gaseous SiH3(CH2tBu), name: (neopentyl)silane | binary-encounter-Bethe (BEB) theory on G0W0 levels//ωB97X-D3(BJ) (remark: not checked against measurements) | Maxwellian EII rate coefficient at kT_e = 2 eV 3.1e-16 m³/s | Maxwellian EII rate coefficient at kT_e = 3 eV 3.1e-15 m³/s | Maxwellian EII rate coefficient at kT_e = 5 eV 2.3e-14 m³/s | Maxwellian EII rate coefficient at kT_e = 10 eV 1.3e-13 m³/s
pre-reactive complex for the protonolysis reaction BBr₃ + H₂O₂ → BBr₂OOH + HBr in the gas phase, singlet state | PW6B95-D3(BJ)//ωB97X-D3(BJ) (remark: not checked against measurements) | ΔH(298 K) relative to separated reactants -29.5 kJ mol⁻¹
alpha-Al₂O₃, (V_O + Hf_Al) complex, ground-state configuration in each charge state | DFT (r2SCAN) (remark: the spin is unsure; not checked against measurements) | trace of the relaxation volume tensor for q = -1, EF at the VBM 9.7 Å³ | relaxation volume of the defect with charge -1, electron chemical potential at the CBM 1.7 Å³
4H-SiC (P6₃mc, No. 186), (P_Si + P_C) complex, 4H polytype, charge +1, spin 1/2, on the hexagonal site of C and the quasi-cubic site of Si, about Cs symmetry, nucleus: Si with 4 C at 1.87 to 1.91 Å, 3.11 Å from the atom with the most spin, mean of 2 alike | hybrid DFT (HSE06) (remark: this charge is never the stable one; rough, as it's sensitive to the k-mesh; the isotropic part lacks core polarization) | ²⁹Si HFC Axx (principal value of smallest magnitude) -15.5 MHz | intermediate-magnitude principal value of the ²⁹Si hyperfine tensor -15.8 MHz | silicon-29 hyperfine interaction along the principal axis of strongest coupling -19.3 MHz
hexagonal Mo1 P1 (P6̄m2, No. 187), vacancy-assisted Ge migration, P-site substitutional–vacancy pair, vacancy also on the P site | RPBE on r2SCAN geometries (remark: not checked against measurements) | binding energy of the solute–vacancy pair (positive values mean binding) 0.01 eV
hexagonal Si2 Ta1 (P6₂22, No. 180), freestanding [21̄1̄0]-oriented nanowire, 1.07 nm in diameter,, 30-atom Ta₁₀Si₂₀ repeat unit | PBEsol on rescaled r2SCAN geometries (remark: partly reconstructed from the ideal cut; functionals differ widely on its moments) | maximum magnetic moment per atomic site 0.00 μB
amorphous oxide with a metal composition of In:Ga:Zn = 1:3:6, Ga atom (bonded to 4 O; 3.66 Å from the defect) at an O vacancy holding one H (charge -1; as H on metal; the missing O was bonded to 1 Ga and 3 Zn; nearest metals Zn at 1.7 Å, Ga at 1.8 Å, Zn at 2.1 Å, Zn at 2.1 Å and Ga at 3.4 Å) | LAK on r2SCAN geometries (remark: such values missed their lab check; a learned potential made the glass; it may ionize in a larger cell; metals trap two of the electrons, and in HSE06 such forms are almost never as stable as charge +1) | quadrupole interaction constant C_Q of the ⁷¹Ga nucleus 19.6 MHz
gaseous Si(CH3)2(OH)2 | ωB97X-D3(BJ) | net dipole moment 0.25 D
rutile TiO2 (P42/mnm), Mn on Ti's site, charge -1, spin 2, about D2h symmetry, nucleus: Mn with 6 O at 1.94 to 2.09 Å, part of the defect and with the most spin | DD-PBE0 on HSE06 geometries | local spin population from Voronoi analysis 3.654 electrons
SiH₂I₂ on Si(111) terminated by one Cl atom per surface Si atom, associative (non-dissociative) adsorption at 0.87 nm⁻² | r2SCAN+rVV10 | E_def(surface) 0.00 eV | deformation energy of the adsorbate 0.00 eV | interaction energy of the strained adsorbate and surface in the distortion/interaction analysis -0.32 eV | nonlocal dispersion component of E_ads -0.25 eV | ΔE_ZPE on adsorption 0.01 eV | largest harmonic wavenumber of the adsorbed species 2261 cm^-1
rutile GeO₂, (Al_Ge + Al_Ge) complex, charge -1, spin 1/2, about Cs symmetry, nucleus: O with 1 Ge at 1.97 Å and 2 Al at 1.97 to 2.01 Å, with the most spin | PBEsol on HSE06 geometries | ¹⁷O isotropic hyperfine coupling constant -17.2 MHz | ¹⁷O anisotropic HFCC A_aniso (A∥ = A_iso + 2A_aniso) -60.9 MHz | ¹⁷O quadrupole coupling constant -2.73 MHz | local spin population from Voronoi analysis 0.409 electrons
anatase TiO₂ co-doped with 1 Bi substituting for Ti and 1 interstitial H per 16 formula units, most stable configuration found, fully relaxed, Pm symmetry, ideal anatase axes, a ≤ b | r2SCAN+rVV10 (remark: not checked against measurements) | lattice parameter a 3.778 Å | unit cell parameter b 3.802 Å | cell parameter along the c axis 9.887 Å | V_cell/Z 35.50 Å³ | maximum deviation of the cell angles from 90° 0.3 degrees
an N dangling bond (backed by three Ga) with S in place of the N near the interface of SiO2 on the polar faces of GaN, 1.1 Å into the GaN from interface 2, the N face, (000-1), of GaN against SiO2 | hybrid DFT (HSE06) (remark: one site in one model; shallow levels aren't counted; the carrier is trapped on other atoms nearby) | stable charge state q at EF = EV (GaN) 1 e | lowest-energy charge state with the Fermi level at the GaN CBM 0.00 e
uncovered (110) face of tantalum, Cl atom (bonded to Hf, and to 3 Ta of the surface; one of 2 alike) of intact adsorbed HfCl4, surface coverage 0.81 nm⁻² | r2SCAN+rVV10 (remark: partly dissociated, with a bond stretched by over 18%) | bond distance R(Cl–Hf) 2.83 Å | length of the shortest bond from chlorine to surface tantalum 2.61 Å | max. Cl-Ta bond length (adsorbate-substrate) 2.69 Å | height z (z = 0 at the top heavy atom of the adsorbate-free surface) 2.0 Å
aqueous oxidation of the Ge-Ge bond of Ge(OGeH3)(GeH3)2-GeH3 (a cluster model of germanium under its native oxide) by H2O2, one-step oxidation pathway at c_etchant = 1 M, model with 3 additional explicit H₂O | B3LYP-D4/C-PCM (remark: this method missed its lab check; ωB97M-V's barriers for Ge and SiGe are far above those from measured etch rates) | free energy rise between the two structures that determine the ωB97M-V barrier (25 °C) 139.9 kJ mol⁻¹
m-HfO₂, Se_O, charge +3, spin 1/2, on the O site with 3 Hf at a mean 2.08 Å, about C1 symmetry, nucleus: O with 4 Hf at 2.15 to 2.32 Å, 2.94 Å from the atom with the most spin | r2SCAN on HSE06 geometries (remark: this charge is never the stable one; in a test radical the isotropic part was over 25% off the all-electron value) | ¹⁷O isotropic hyperfine coupling constant -4.65 MHz | ¹⁷O anisotropic HFCC A_aniso (A∥ = A_iso + 2A_aniso) -2.66 MHz
cubic Co1 Si2 (Fm3̄m, No. 225), bound F–vacancy pair, with the vacancy on the Co site,, F coordinated by 2 Si, vacancy formation energy included, F from HF releasing H₂, removed Co referenced to elemental Co | RPBE on rescaled r2SCAN geometries (remark: not checked against measurements) | dissolution energy neglecting zero-point vibrations 3.33 eV | dissolution energy with r2SCAN zero-point correction 3.27 eV
perovskite-phase NaTaO₃, epitaxial (110) film, in-plane biaxial strain of -2%, orthorhombic Pnma, pseudocubic cell with a ≤ b | r2SCAN+rVV10 (remark: this method missed its lab check; its force constants are noisier than usual; r2SCAN+rVV10 missed a lab check of how strain shifts anatase's soft mode; the soft mode is very sensitive to the pseudopotentials) | frequency of the a-polarised soft phonon 99 cm^-1 | polar soft-mode frequency ωSM along b 99 cm^-1 | soft TO mode frequency for E ∥ c 157 cm^-1 | soft-mode fraction of the ionic dielectric tensor component ε_ion,aa 0.57 | fractional soft-mode contribution to ε_ion along b 0.57 | relative weight of the soft mode in the phonon part of the permittivity (E ∥ c) 0.37
amorphous oxide with a metal composition of In:Ga:Zn = 2:1:1, O atom (bonded to 3 In and 1 Ga; to 2 In and 1 Ga without the defect; 3.04 Å from the defect) at an O vacancy with one H 3.4 Å away (charge -1; as H on metal; the missing O was bonded to 3 In and 1 Zn; the metals nearest to the vacant site are Ga at 1.6 Å, In at 1.7 Å, In at 2.4 Å, Zn at 3.0 Å and In at 3.6 Å) | LAK on r2SCAN geometries (remark: such values missed their lab check; a learned potential made the glass; metals trap two of the electrons, and in HSE06 such forms are almost never as stable as charge +1) | ¹⁷O quadrupole coupling C_Q (eQV_zz/h) 3.79 MHz
GaN(0001) with three F for every four top Ga atoms, recoil ejection of F from the surface, F bonded to 2 Ga atoms of the slab and 0.50 Å lower than the highest atom, initial velocity along the outward normal, 1.05 nm² supercell, T = 0 K | HSE06 on r2SCAN geometries (remark: not checked against measurements) | unrelaxed removal energy of neutral F (all atoms fixed) 5.77 eV
cubic InAs (F4̄3m, No. 216), Znᵢ, [defect] = 1×10²⁰ cm⁻³, q = +2, ignoring scattering from mobile carriers | HSE06 (partly with r2SCAN force constants) + T-matrix and Boltzmann transport (remark: the same calculation in r2SCAN missed its lab check on dopants that give free carriers; the defect's scattering is probably a little low) | lattice thermal conductivity κL at 200 K 23.3 W/mK | lattice thermal conductivity κL at 400 K 12.7 W/mK | lattice thermal conductivity κL at 600 K 8.59 W/mK
cubic diamond (C), (Sn_C + N_C) complex, charge 0, spin 1/2, about Cs symmetry, nucleus: C with 4 C at 1.53 to 1.55 Å, 2.34 Å from the atom with the most spin, mean of 2 alike | r2SCAN on HSE06 geometries (remark: in a test radical the isotropic part was over 25% off the all-electron value) | isotropic HFCC for ¹³C 43.9 MHz | ¹³C anisotropic hyperfine parameter b (A∥ = a + 2b) 3.75 MHz
wurtzite Al₀.₇₅Sc₀.₂₅N carrying Ca on the cation sublattice at 2.08% site occupancy and O on the anion sublattice at 2.08% site occupancy, stress-free, single Al₃₅Sc₁₂CaN₄₇O special quasirandom structure, collective polarization reversal through the hexagonal-BN-like intermediate | DFT (PBEsol) (remark: not checked against measurements) | polarization switching barrier 94.1 meV per formula unit | total energy change on polarization reversal with the dopant configuration frozen 10.8 meV per formula unit | spontaneous polarisation along c, taken as half the switched charge 113.8 μC cm⁻²
α-cristobalite SiO₂(101) with a single-silanol density of 4.9 nm⁻², band of the antisymmetric O-C stretch of CH bonded to two O (mixed with the bend of CH bonded to two O; one mode per cell) at the reacting site after the step O-Ru(C5H5)* + HCOOH → O-Ru(O2CH)* + CpH (earlier: RuCp2 binds at O-H and loses Cp as CpH), A_cell = 1.6 nm² | r2SCAN+rVV10 (remark: the product may have lower forms) | ⟨d⟩ of the stretching bonds 1.266 Å | k∥ (Cartesian, interatomic, along the bond) 44.9 eV/Å²